Relaxed structures from a DFT study of the reaction Y-O-H* + InMe3 → Y-O-InMe2* + CH4 (next cycle's ligand exchange; following O-H* + YCp3 → O-Y(C5H5)2* + CpH and then O-Y(C5H5)2* + H2O → O-Y(C5H5)(OH)* + CpH and then O-Y(C5H5)(OH)* + H2O → O-Y(OH)2* + CpH; the grafted Y is bonded to three O and one OH of the surface) on α-cristobalite SiO2(101) with 4.9 single silanols per nm²

They can include metastable forms, forms that only their symmetry keeps from distorting, and reference structures, such as a clean host or a free molecule. Many lattices were held, and may come from another functional. Learned potentials proposed many of the starting structures, and made any amorphous part.

A slab (3 C, 26 H, 1 In, 66 O, 32 Si and 1 Y atoms), relaxed in r2SCAN+rVV10 with the first 40 atoms held:
129
Lattice="12.8567 0 0 -2.0524 12.6918 0 0 0 27.5" pbc="T T F"
H 7.08 2.814 6
H 3.353 5.987 6
H -0.375 9.16 6
H 8.755 12.333 6
H 1.73 0.184 6.474
H 10.859 3.357 6.474
H 7.132 6.53 6.474
H 3.405 9.703 6.474
O 5.86 1.102 7.332
O 2.133 4.275 7.332
O 11.262 7.448 7.332
O 7.535 10.621 7.332
Si 6.589 2.542 7.355
Si 2.862 5.715 7.355
Si -0.866 8.888 7.355
Si 8.264 12.061 7.355
Si 2.254 0.294 7.843
O 9.266 0.518 7.774
Si 11.383 3.467 7.843
O 5.539 3.691 7.774
Si 7.656 6.64 7.843
O 1.812 6.864 7.774
Si 3.929 9.813 7.843
O 10.942 10.037 7.774
O 0 2.816 7.898
O 9.129 5.989 7.898
O 5.402 9.162 7.898
O 1.675 12.335 7.898
Si 5.232 0.017 8.345
O 2.383 1.84 8.29
Si 1.505 3.19 8.345
O 11.512 5.013 8.29
Si 10.634 6.363 8.345
O 7.785 8.186 8.29
Si 6.907 9.536 8.345
O 4.058 11.358 8.29
O 7.806 2.577 8.414
O 4.078 5.75 8.414
O 0.351 8.923 8.414
O 9.48 12.096 8.414
Si 5.377 4.896 8.836
Si 1.653 8.062 8.85
Si 9.106 1.723 8.851
O 10.411 2.674 8.867
O 6.682 5.848 8.864
O 2.951 9.025 8.863
Si 10.777 11.238 8.855
O -0.774 12.19 8.867
O 5.309 0.616 9.841
O 10.686 6.97 9.842
O 6.877 10.21 9.825
O 1.519 3.774 9.851
O 5.148 4.299 10.305
O 1.494 7.434 10.326
O 8.911 1.172 10.361
O 10.539 10.678 10.351
Si 4.511 0.455 11.226
O 1.639 11.762 11.249
Si 0.877 3.572 11.316
O 9.233 5.319 11.277
Si 10.043 6.719 11.299
O 5.468 8.545 11.255
Si 6.26 9.948 11.293
O 0.034 2.181 11.36
O 3.606 1.76 11.453
O -0.106 4.819 11.613
O 9.026 7.938 11.607
O 5.235 11.134 11.748
Si 5.677 4.537 11.81
Si 1.989 7.719 11.843
Si 9.389 1.386 11.893
Si 11.061 10.834 11.878
O 7.123 3.827 11.971
O -0.332 10.191 12.031
O 10.832 0.713 12.141
O 5.874 6.105 12.139
O 3.449 7.085 12.13
O 2.1 9.301 12.1
O 9.51 2.933 12.333
O -1.694 12.393 12.317
Si 12.384 1.08 12.437
Si 8.621 4.291 12.366
Si 5 7.447 12.363
O 7.457 9.942 12.38
Si 1.202 10.626 12.361
O 5.614 0.418 12.462
O 2.02 3.568 12.458
O 11.177 6.701 12.456
Si 3.41 2.769 12.737
Si 8.762 9.055 12.748
O 8.28 0.644 12.828
O 4.608 3.864 12.793
Si -0.291 5.929 12.783
O 0.932 6.987 12.824
Si 4.969 12.343 12.773
O 10.031 10.052 12.857
O 8.673 5.047 13.802
O 1.414 11.178 13.829
O 5.252 8.038 13.856
O -0.209 1.6 13.962
O 3.426 1.914 14.064
H 6.177 8.061 14.145
H -0.397 2.526 14.164
O -0.405 5.182 14.224
O 8.389 8.322 14.156
H 8.752 7.435 14.287
O 4.561 11.881 14.31
H 8.086 4.682 14.491
Y 4.269 0.185 14.838
H 0.378 5.201 14.787
H 5.156 11.325 14.821
H 6.534 3.09 14.872
H -0.338 11.894 15.028
H 1.429 0.702 15.198
H 6.157 4.801 15.186
H 2.803 4.411 15.387
O -0.083 12.667 15.553
C 6.407 3.844 15.657
H 7.328 3.929 16.242
H 2.061 3.087 16.311
C 2.74 3.942 16.373
O 4.864 0.96 16.734
In 4.739 3.292 17.002
H 2.335 4.66 17.092
H 5.038 0.701 17.642
C 5.189 3.114 19.131
H 6.052 2.463 19.298
H 5.429 4.089 19.564
H 4.335 2.709 19.682

A slab (3 C, 26 H, 1 In, 66 O, 32 Si and 1 Y atoms), relaxed in r2SCAN+rVV10 with the first 40 atoms held:
129
Lattice="12.8567 0 0 -2.0524 12.6918 0 0 0 27.5" pbc="T T F"
H 7.08 2.814 6
H 3.353 5.987 6
H -0.375 9.16 6
H 8.755 12.333 6
H 1.73 0.184 6.474
H 10.859 3.357 6.474
H 7.132 6.53 6.474
H 3.405 9.703 6.474
O 5.86 1.102 7.332
O 2.133 4.275 7.332
O 11.262 7.448 7.332
O 7.535 10.621 7.332
Si 6.589 2.542 7.355
Si 2.862 5.715 7.355
Si -0.866 8.888 7.355
Si 8.264 12.061 7.355
Si 2.254 0.294 7.843
O 9.266 0.518 7.774
Si 11.383 3.467 7.843
O 5.539 3.691 7.774
Si 7.656 6.64 7.843
O 1.812 6.864 7.774
Si 3.929 9.813 7.843
O 10.942 10.037 7.774
O 0 2.816 7.898
O 9.129 5.989 7.898
O 5.402 9.162 7.898
O 1.675 12.335 7.898
Si 5.232 0.017 8.345
O 2.383 1.84 8.29
Si 1.505 3.19 8.345
O 11.512 5.013 8.29
Si 10.634 6.363 8.345
O 7.785 8.186 8.29
Si 6.907 9.536 8.345
O 4.058 11.358 8.29
O 7.806 2.577 8.414
O 4.078 5.75 8.414
O 0.351 8.923 8.414
O 9.48 12.096 8.414
Si 5.378 4.897 8.829
Si 9.107 1.723 8.853
O 10.411 2.674 8.866
O 6.682 5.85 8.864
Si 1.651 8.06 8.851
O 2.95 9.023 8.862
Si 10.776 11.236 8.855
O -0.775 12.19 8.867
O 5.271 0.625 9.846
O 10.695 6.987 9.831
O 6.89 10.204 9.826
O 1.536 3.771 9.854
O 5.165 4.281 10.292
O 1.488 7.411 10.318
O 10.525 10.673 10.347
O 8.918 1.18 10.367
Si 4.53 0.413 11.259
O 0.098 2.132 11.343
Si 0.914 3.538 11.324
O 9.284 5.305 11.263
Si 10.061 6.724 11.285
O 5.465 8.555 11.258
Si 6.276 9.946 11.296
O 1.674 11.714 11.272
O 3.611 1.688 11.601
O -0.107 4.753 11.642
O 9.017 7.915 11.6
O 5.271 11.144 11.744
Si 5.713 4.548 11.782
Si 2.002 7.677 11.834
Si 9.418 1.382 11.895
Si 11.075 10.797 11.867
O 7.156 3.835 11.959
O -0.322 10.141 11.969
O 10.865 0.711 12.121
O 5.918 6.118 12.088
O 3.465 7.036 12.089
O 2.117 9.254 12.097
O 9.537 2.929 12.344
Si 5.006 7.433 12.342
O -1.676 12.351 12.328
Si 12.422 1.05 12.427
Si 8.657 4.29 12.352
O 11.215 6.731 12.42
O 7.472 9.923 12.384
Si 1.203 10.569 12.369
O 5.657 0.388 12.466
O 2.051 3.551 12.472
Si 8.773 9.029 12.748
O 8.325 0.64 12.845
Si 3.453 2.797 12.802
O 4.64 3.901 12.775
Si -0.288 5.902 12.765
O 0.951 6.936 12.82
Si 5.015 12.333 12.795
O 10.05 10.013 12.851
O 8.704 5.069 13.783
O 1.359 11.083 13.849
O -0.172 1.589 13.945
O 5.228 7.981 13.852
H -0.309 2.526 14.135
H 6.147 8.071 14.143
O 3.536 2.101 14.228
O -0.432 5.099 14.174
H 8.703 7.358 14.22
O 8.414 8.279 14.152
O 4.617 11.864 14.323
H 8.095 4.735 14.464
Y 4.31 0.148 14.849
H 6.657 3.317 14.771
H -0.235 11.887 14.849
H -0.442 5.594 14.996
H 5.29 11.629 14.967
H 1.347 0.649 15.088
H 6.07 4.97 15.156
O -0.099 12.66 15.422
C 6.292 3.98 15.562
In 4.487 3.01 16.31
H 2.112 4.306 16.313
H 7.032 4.047 16.363
O 4.945 1.014 16.541
C 2.599 3.698 17.08
H 1.976 2.829 17.3
H 2.712 4.297 17.985
H 5.664 2.093 18.794
H 6.068 3.837 18.873
C 5.626 2.995 19.409
H 4.59 3.225 19.658
H 6.188 2.833 20.329

A slab (3 C, 26 H, 1 In, 66 O, 32 Si and 1 Y atoms), relaxed in r2SCAN+rVV10 with the first 40 atoms held:
129
Lattice="12.8567 0 0 -2.0524 12.6918 0 0 0 27.5" pbc="T T F"
H 7.08 2.814 6
H 3.353 5.987 6
H -0.375 9.16 6
H 8.755 12.333 6
H 1.73 0.184 6.474
H 10.859 3.357 6.474
H 7.132 6.53 6.474
H 3.405 9.703 6.474
O 5.86 1.102 7.332
O 2.133 4.275 7.332
O 11.262 7.448 7.332
O 7.535 10.621 7.332
Si 6.589 2.542 7.355
Si 2.862 5.715 7.355
Si -0.866 8.888 7.355
Si 8.264 12.061 7.355
Si 2.254 0.294 7.843
O 9.266 0.518 7.774
Si 11.383 3.467 7.843
O 5.539 3.691 7.774
Si 7.656 6.64 7.843
O 1.812 6.864 7.774
Si 3.929 9.813 7.843
O 10.942 10.037 7.774
O 0 2.816 7.898
O 9.129 5.989 7.898
O 5.402 9.162 7.898
O 1.675 12.335 7.898
Si 5.232 0.017 8.345
O 2.383 1.84 8.29
Si 1.505 3.19 8.345
O 11.512 5.013 8.29
Si 10.634 6.363 8.345
O 7.785 8.186 8.29
Si 6.907 9.536 8.345
O 4.058 11.358 8.29
O 7.806 2.577 8.414
O 4.078 5.75 8.414
O 0.351 8.923 8.414
O 9.48 12.096 8.414
Si 9.11 1.722 8.85
Si 5.379 4.893 8.849
O 10.408 2.68 8.864
O 6.679 5.852 8.862
Si 1.65 8.064 8.854
O 2.953 9.021 8.864
Si 10.777 11.235 8.851
O -0.777 12.192 8.866
O 5.28 0.644 9.832
O 1.518 3.803 9.843
O 10.65 7.014 9.819
O 6.875 10.191 9.828
O 5.203 4.296 10.333
O 1.455 7.47 10.342
O 10.549 10.639 10.333
O 8.96 1.143 10.354
Si 4.483 0.442 11.215
O 9.138 5.389 11.224
Si 9.954 6.79 11.25
O 1.645 11.727 11.193
O 0.004 2.188 11.27
Si 0.84 3.583 11.289
O 5.412 8.575 11.288
Si 6.221 9.971 11.286
O 3.544 1.713 11.496
O -0.149 4.823 11.607
O 8.947 8.011 11.569
O 5.215 11.196 11.658
Si 9.397 1.414 11.89
Si 5.64 4.555 11.87
Si 1.917 7.732 11.876
Si 11.044 10.847 11.862
O 3.375 7.096 12.146
O -0.352 10.218 12.081
O 9.511 2.984 12.227
O 7.108 3.936 12.164
O 5.778 6.131 12.182
O 2.04 9.304 12.187
O -1.702 12.422 12.206
O 10.833 0.777 12.26
O 5.598 0.423 12.436
Si 12.407 1.115 12.403
Si 8.651 4.345 12.37
O 11.105 6.787 12.385
Si 4.919 7.484 12.395
O 7.401 9.998 12.392
Si 1.184 10.67 12.37
O 1.957 3.544 12.461
Si -0.407 5.958 12.737
Si 8.711 9.11 12.739
Si 4.971 12.363 12.734
O 8.263 0.692 12.806
Si 3.342 2.733 12.773
O 4.556 3.816 12.799
O 0.846 6.972 12.829
O 9.988 10.099 12.84
O 8.903 5.021 13.835
O 1.425 11.342 13.788
O -0.104 1.72 13.884
O 5.13 8.076 13.887
H 0.842 1.903 14.006
O 3.248 1.898 14.121
H 9.822 5 14.144
O 8.359 8.367 14.143
O -0.771 5.261 14.168
H 6.041 8.169 14.197
O 4.59 11.838 14.241
H 6.365 2.039 14.325
H 8.691 7.469 14.271
H -0.253 4.498 14.442
Y 4.464 0.237 14.836
H 5.273 11.738 14.926
H 0.082 11.762 15.219
C 6.319 2.33 15.384
H 7.043 3.153 15.431
H 7.044 12.479 15.518
H 5.348 2.811 15.561
H 1.639 0.396 15.837
O 0.274 12.416 15.915
H 6.227 11.228 16.504
C 6.574 12.271 16.486
O 3.131 12.461 16.82
In 7.038 1.004 17.035
H 7.368 12.324 17.235
H 2.748 12.037 17.59
C 6.902 1.835 19.03
H 5.988 2.422 19.139
H 7.754 2.486 19.24
H 6.896 1.038 19.777

A slab (3 C, 26 H, 1 In, 66 O, 32 Si and 1 Y atoms), relaxed in r2SCAN+rVV10 with the first 40 atoms held:
129
Lattice="12.8567 0 0 -2.0524 12.6918 0 0 0 27.5" pbc="T T F"
H 7.08 2.814 6
H 3.353 5.987 6
H -0.375 9.16 6
H 8.755 12.333 6
H 1.73 0.184 6.474
H 10.859 3.357 6.474
H 7.132 6.53 6.474
H 3.405 9.703 6.474
O 5.86 1.102 7.332
O 2.133 4.275 7.332
O 11.262 7.448 7.332
O 7.535 10.621 7.332
Si 6.589 2.542 7.355
Si 2.862 5.715 7.355
Si -0.866 8.888 7.355
Si 8.264 12.061 7.355
Si 2.254 0.294 7.843
O 9.266 0.518 7.774
Si 11.383 3.467 7.843
O 5.539 3.691 7.774
Si 7.656 6.64 7.843
O 1.812 6.864 7.774
Si 3.929 9.813 7.843
O 10.942 10.037 7.774
O 0 2.816 7.898
O 9.129 5.989 7.898
O 5.402 9.162 7.898
O 1.675 12.335 7.898
Si 5.232 0.017 8.345
O 2.383 1.84 8.29
Si 1.505 3.19 8.345
O 11.512 5.013 8.29
Si 10.634 6.363 8.345
O 7.785 8.186 8.29
Si 6.907 9.536 8.345
O 4.058 11.358 8.29
O 7.806 2.577 8.414
O 4.078 5.75 8.414
O 0.351 8.923 8.414
O 9.48 12.096 8.414
Si 9.105 1.724 8.838
Si 5.382 4.895 8.846
O 10.411 2.672 8.868
O 6.68 5.855 8.861
Si 1.649 8.063 8.855
O 2.953 9.02 8.864
Si 10.778 11.238 8.858
O -0.774 12.192 8.865
O 5.283 0.622 9.842
O 10.665 7.015 9.818
O 6.904 10.188 9.826
O 1.52 3.753 9.866
O 8.875 1.142 10.324
O 5.225 4.304 10.334
O 1.451 7.463 10.338
O 10.555 10.688 10.361
Si 4.499 0.428 11.231
O 9.218 5.334 11.212
O 1.649 11.722 11.243
Si 0.898 3.54 11.344
Si 9.995 6.755 11.257
O 5.432 8.549 11.252
Si 6.244 9.94 11.274
O 0.071 2.143 11.385
O 3.588 1.716 11.52
O -0.1 4.78 11.645
O 8.962 7.951 11.594
O 5.229 11.158 11.635
Si 9.378 1.364 11.838
Si 5.698 4.564 11.86
Si 1.937 7.712 11.868
Si 11.046 10.846 11.9
O 10.806 0.655 12.062
O 7.163 3.929 12.135
O 3.401 7.072 12.101
O -0.349 10.208 12.088
O 9.551 2.919 12.225
O 5.832 6.138 12.186
O 2.051 9.283 12.187
Si 12.328 1.07 12.436
Si 8.713 4.299 12.359
O 11.152 6.758 12.385
Si 4.938 7.472 12.371
O 7.41 9.948 12.395
Si 1.187 10.641 12.403
O -1.715 12.401 12.352
O 5.622 0.396 12.454
O 2.032 3.534 12.5
Si 8.722 9.063 12.749
Si 4.993 12.314 12.719
O 8.269 0.654 12.785
Si 3.426 2.741 12.799
O 4.626 3.837 12.804
Si -0.364 5.929 12.756
O 0.887 6.947 12.837
O 9.993 10.057 12.848
O 8.959 4.973 13.823
O 1.424 11.269 13.841
O 12.402 1.721 13.932
O 5.102 8.094 13.857
O 3.48 1.912 14.153
H 9.87 4.941 14.152
O -0.724 5.244 14.194
H 5.993 8.181 14.222
O 8.373 8.336 14.162
O 4.608 11.782 14.214
H 8.699 7.438 14.297
H 11.63 1.582 14.498
H -0.19 4.49 14.463
Y 4.547 0.171 14.773
H 5.224 11.372 14.863
H 9.802 0.555 15.087
H 8.754 1.984 15.258
H 6.659 10.322 15.467
H 0.006 12.003 15.492
H 2.029 0.846 15.554
C 9.296 1.21 15.806
O 2.446 0.068 15.958
H 5.138 9.945 16.32
C 6.077 10.506 16.38
H 10.036 1.692 16.454
O 5.788 0.41 16.552
In 5.933 12.631 17.05
H 6.66 10.038 17.181
H 5.47 0.736 17.4
C 7.716 0.323 19.171
H 7.367 1.346 19.337
H 4.936 12.324 19.604
H 8.656 0.204 19.714

A slab (3 C, 26 H, 1 In, 66 O, 32 Si and 1 Y atoms), relaxed in r2SCAN+rVV10 with the first 40 atoms held:
129
Lattice="12.8567 0 0 -2.0524 12.6918 0 0 0 27.5" pbc="T T F"
H 7.08 2.814 6
H 3.353 5.987 6
H -0.375 9.16 6
H 8.755 12.333 6
H 1.73 0.184 6.474
H 10.859 3.357 6.474
H 7.132 6.53 6.474
H 3.405 9.703 6.474
O 5.86 1.102 7.332
O 2.133 4.275 7.332
O 11.262 7.448 7.332
O 7.535 10.621 7.332
Si 6.589 2.542 7.355
Si 2.862 5.715 7.355
Si -0.866 8.888 7.355
Si 8.264 12.061 7.355
Si 2.254 0.294 7.843
O 9.266 0.518 7.774
Si 11.383 3.467 7.843
O 5.539 3.691 7.774
Si 7.656 6.64 7.843
O 1.812 6.864 7.774
Si 3.929 9.813 7.843
O 10.942 10.037 7.774
O 0 2.816 7.898
O 9.129 5.989 7.898
O 5.402 9.162 7.898
O 1.675 12.335 7.898
Si 5.232 0.017 8.345
O 2.383 1.84 8.29
Si 1.505 3.19 8.345
O 11.512 5.013 8.29
Si 10.634 6.363 8.345
O 7.785 8.186 8.29
Si 6.907 9.536 8.345
O 4.058 11.358 8.29
O 7.806 2.577 8.414
O 4.078 5.75 8.414
O 0.351 8.923 8.414
O 9.48 12.096 8.414
Si 9.105 1.722 8.85
Si 5.376 4.894 8.842
O 10.41 2.673 8.867
O 6.681 5.848 8.864
Si 1.652 8.064 8.851
O 2.954 9.021 8.864
Si 10.779 11.239 8.854
O -0.773 12.192 8.866
O 5.303 0.644 9.83
O 1.538 3.779 9.849
O 10.661 6.977 9.841
O 6.903 10.183 9.831
O 5.151 4.299 10.315
O 1.466 7.461 10.335
O 8.9 1.161 10.352
O 10.561 10.682 10.357
Si 4.539 0.411 11.224
O 1.71 11.691 11.178
O 0.069 2.152 11.32
Si 0.913 3.541 11.317
O 9.236 5.3 11.289
Si 10.041 6.703 11.302
O 5.513 8.487 11.262
Si 6.281 9.904 11.292
O 3.593 1.665 11.538
O -0.095 4.77 11.629
O 9.006 7.899 11.661
O 5.247 11.086 11.705
Si 5.689 4.49 11.825
Si 9.408 1.344 11.877
Si 1.986 7.706 11.851
Si -1.756 10.85 11.876
O 7.149 3.809 11.96
O -0.296 10.202 12.037
O 10.861 0.675 12.074
O 3.446 7.047 12.07
O 5.87 6.057 12.193
O 2.111 9.275 12.177
O 9.528 2.886 12.337
O -1.662 12.4 12.33
O 5.664 0.365 12.433
Si 12.396 1.079 12.413
Si 8.649 4.245 12.377
O 11.207 6.705 12.421
Si 4.989 7.403 12.357
O 7.474 9.911 12.388
Si 1.243 10.636 12.351
O 2.048 3.526 12.462
O 8.331 0.57 12.819
Si 3.416 2.706 12.804
O 4.641 3.778 12.804
Si -0.283 5.901 12.766
O 0.94 6.956 12.834
Si 8.803 9.064 12.755
Si 5.011 12.278 12.757
O 10.068 10.059 12.853
O 1.46 11.295 13.776
O -0.265 1.642 13.926
O 8.749 4.847 13.878
O 5.155 8.003 13.857
H 8.622 5.791 14.022
H 12.429 2.579 14.096
O 3.405 1.905 14.167
O -0.414 5.111 14.184
H 6.05 8.032 14.212
O 8.549 8.296 14.182
O 4.611 11.77 14.265
H 6.46 1.903 14.402
Y 4.475 0.175 14.847
H -0.054 5.531 14.969
H 8.77 8.769 14.989
H 5.285 11.67 14.959
H -0.096 11.947 15.138
H 1.778 0.764 15.319
C 6.45 2.21 15.458
H 7.236 2.973 15.491
H 5.514 2.75 15.642
H 7.064 12.198 15.668
O 0.144 12.679 15.727
H 6.117 10.981 16.585
C 6.521 12.002 16.601
O 3.074 12.355 16.847
In 7.035 0.82 17.098
H 7.266 12.02 17.401
H 2.651 12.021 17.64
C 6.911 1.561 19.128
H 6.068 2.245 19.24
H 7.824 2.093 19.407
H 6.781 0.731 19.827

A slab (3 C, 26 H, 1 In, 66 O, 32 Si and 1 Y atoms), relaxed in r2SCAN+rVV10 with the first 40 atoms held:
129
Lattice="12.8567 0 0 -2.0524 12.6918 0 0 0 27.5" pbc="T T F"
H 7.08 2.814 6
H 3.353 5.987 6
H -0.375 9.16 6
H 8.755 12.333 6
H 1.73 0.184 6.474
H 10.859 3.357 6.474
H 7.132 6.53 6.474
H 3.405 9.703 6.474
O 5.86 1.102 7.332
O 2.133 4.275 7.332
O 11.262 7.448 7.332
O 7.535 10.621 7.332
Si 6.589 2.542 7.355
Si 2.862 5.715 7.355
Si -0.866 8.888 7.355
Si 8.264 12.061 7.355
Si 2.254 0.294 7.843
O 9.266 0.518 7.774
Si 11.383 3.467 7.843
O 5.539 3.691 7.774
Si 7.656 6.64 7.843
O 1.812 6.864 7.774
Si 3.929 9.813 7.843
O 10.942 10.037 7.774
O 0 2.816 7.898
O 9.129 5.989 7.898
O 5.402 9.162 7.898
O 1.675 12.335 7.898
Si 5.232 0.017 8.345
O 2.383 1.84 8.29
Si 1.505 3.19 8.345
O 11.512 5.013 8.29
Si 10.634 6.363 8.345
O 7.785 8.186 8.29
Si 6.907 9.536 8.345
O 4.058 11.358 8.29
O 7.806 2.577 8.414
O 4.078 5.75 8.414
O 0.351 8.923 8.414
O 9.48 12.096 8.414
Si 9.105 1.722 8.842
Si 5.382 4.894 8.847
O 10.41 2.672 8.868
O 6.679 5.855 8.863
Si 1.651 8.064 8.856
O 2.954 9.021 8.865
Si 10.778 11.237 8.855
O -0.775 12.193 8.867
O 5.285 0.635 9.837
O 10.659 7.013 9.82
O 6.895 10.189 9.827
O 1.527 3.777 9.853
O 8.884 1.144 10.335
O 5.224 4.293 10.331
O 1.463 7.472 10.347
O 10.552 10.669 10.35
Si 4.501 0.433 11.227
O 9.191 5.357 11.228
O 1.654 11.724 11.206
O 0.016 2.192 11.329
Si 0.879 3.569 11.317
Si 9.982 6.771 11.259
O 5.419 8.568 11.271
Si 6.235 9.958 11.278
O 3.574 1.711 11.514
O -0.107 4.818 11.614
O 8.959 7.976 11.591
O 5.23 11.184 11.641
Si 9.387 1.379 11.851
Si 5.679 4.557 11.862
Si 1.932 7.73 11.881
Si 11.05 10.848 11.883
O 10.822 0.691 12.085
O 3.392 7.094 12.147
O -0.346 10.214 12.078
O 9.539 2.938 12.225
O 7.145 3.933 12.159
O 5.81 6.135 12.169
O 2.05 9.302 12.198
O -1.702 12.413 12.291
O 5.621 0.407 12.446
Si 12.362 1.089 12.395
Si 8.695 4.312 12.369
O 11.137 6.776 12.391
Si 4.938 7.478 12.384
O 7.407 9.973 12.393
Si 1.187 10.665 12.381
O 2.008 3.545 12.475
Si -0.375 5.945 12.746
Si 8.72 9.091 12.744
Si 4.99 12.34 12.726
O 8.285 0.665 12.813
Si 3.394 2.739 12.785
O 4.601 3.83 12.8
O 0.868 6.97 12.843
O 9.994 10.079 12.845
O 8.953 4.975 13.838
O 1.431 11.332 13.799
O 12.534 1.745 13.881
O 5.165 8.072 13.875
O 3.401 1.92 14.143
H 9.878 4.974 14.129
O -0.73 5.222 14.168
H 6.083 8.155 14.169
O 8.359 8.363 14.157
O 4.616 11.79 14.227
H 8.722 7.482 14.307
H -0.28 4.39 14.353
H -0.013 1.151 14.572
H 6.437 1.89 14.645
Y 4.487 0.131 14.858
H 5.299 11.606 14.891
H 2.483 1.537 15.607
C 6.328 2.087 15.723
H 7.033 12.25 15.717
H 5.356 2.574 15.878
H 7.06 2.884 15.894
O 2.503 0.722 16.161
H 6.15 10.874 16.438
C 6.504 11.899 16.611
O 3.046 12.085 16.826
H 2.638 0.972 17.08
In 6.948 0.57 17.253
H 2.927 11.24 17.263
H 7.251 11.821 17.404
C 6.722 1.191 19.316
H 5.761 1.689 19.461
H 7.513 1.887 19.604
H 6.77 0.329 19.986

A slab (17 H, 66 O, 32 Si and 1 Y atoms), relaxed in r2SCAN+rVV10 with the first 40 atoms held:
116
Lattice="12.8567 0 0 -2.0524 12.6918 0 0 0 27.5" pbc="T T F"
H 7.08 2.814 6
H 3.353 5.987 6
H -0.375 9.16 6
H 8.755 12.333 6
H 1.73 0.184 6.474
H 10.859 3.357 6.474
H 7.132 6.53 6.474
H 3.405 9.703 6.474
O 5.86 1.102 7.332
O 2.133 4.275 7.332
O 11.262 7.448 7.332
O 7.535 10.621 7.332
Si 6.589 2.542 7.355
Si 2.862 5.715 7.355
Si -0.866 8.888 7.355
Si 8.264 12.061 7.355
Si 2.254 0.294 7.843
O 9.266 0.518 7.774
Si 11.383 3.467 7.843
O 5.539 3.691 7.774
Si 7.656 6.64 7.843
O 1.812 6.864 7.774
Si 3.929 9.813 7.843
O 10.942 10.037 7.774
O 0 2.816 7.898
O 9.129 5.989 7.898
O 5.402 9.162 7.898
O 1.675 12.335 7.898
Si 5.232 0.017 8.345
O 2.383 1.84 8.29
Si 1.505 3.19 8.345
O 11.512 5.013 8.29
Si 10.634 6.363 8.345
O 7.785 8.186 8.29
Si 6.907 9.536 8.345
O 4.058 11.358 8.29
O 7.806 2.577 8.414
O 4.078 5.75 8.414
O 0.351 8.923 8.414
O 9.48 12.096 8.414
Si 9.106 1.722 8.848
Si 5.381 4.895 8.842
Si 1.652 8.063 8.85
O 10.41 2.673 8.867
O 6.68 5.854 8.862
O 2.952 9.022 8.865
Si 10.776 11.237 8.853
O -0.775 12.191 8.868
O 5.279 0.646 9.829
O 10.687 6.998 9.827
O 6.875 10.205 9.826
O 1.536 3.768 9.857
O 5.206 4.295 10.321
O 1.474 7.434 10.325
O 10.531 10.668 10.345
O 8.907 1.157 10.352
Si 4.524 0.442 11.236
O 9.231 5.298 11.195
O 1.681 11.729 11.224
O 0.083 2.139 11.348
Si 0.918 3.535 11.329
Si 10.02 6.711 11.261
O 5.461 8.553 11.268
Si 6.263 9.952 11.299
O 3.59 1.712 11.542
O -0.102 4.762 11.633
O 8.989 7.903 11.608
Si 5.698 4.548 11.839
Si 1.982 7.705 11.841
O 5.257 11.143 11.76
Si 9.415 1.36 11.873
Si 11.075 10.799 11.866
O -0.314 10.162 11.984
O 10.859 0.683 12.101
O 7.159 3.888 12.08
O 3.438 7.059 12.104
O 2.103 9.278 12.122
O 5.872 6.122 12.155
O 9.566 2.917 12.283
Si 8.695 4.281 12.341
Si 1.211 10.618 12.346
O -1.681 12.35 12.328
O 5.659 0.43 12.422
Si 12.408 1.043 12.416
O 11.163 6.68 12.408
Si 4.979 7.453 12.366
O 7.473 9.941 12.374
O 2.039 3.542 12.49
Si -0.307 5.915 12.747
Si 8.761 9.034 12.744
O 8.321 0.642 12.835
Si 3.434 2.745 12.818
O 4.627 3.853 12.801
O 0.922 6.956 12.821
O 10.055 9.999 12.844
Si 4.99 12.355 12.785
O 8.872 5.002 13.799
O 1.387 11.191 13.805
O -0.213 1.581 13.942
O 5.178 8.042 13.864
H -0.322 2.524 14.107
O 3.466 1.967 14.188
H 9.739 4.91 14.212
O -0.521 5.19 14.202
H 6.088 8.095 14.185
O 8.391 8.312 14.159
H 8.662 7.39 14.252
O 4.55 11.927 14.312
Y 4.247 0.122 14.945
H 0.139 5.376 14.875
H 5.149 11.549 14.96
H -0.366 11.864 15.006
H 1.363 0.669 15.1
O -0.165 12.659 15.521
O 2.908 12.662 16.842
H 2.984 12.637 17.793
